Computed values

[r²SCAN-L] Sn4S2Se5Te in P3m1 (remark: doubtful: it includes the strain energy of another functional's geometry): ΔHf = -0.37 eV/atom